Computed values

1. CsNbS2 [R3m]: r²SCAN net magnetization 0.00 μB/atom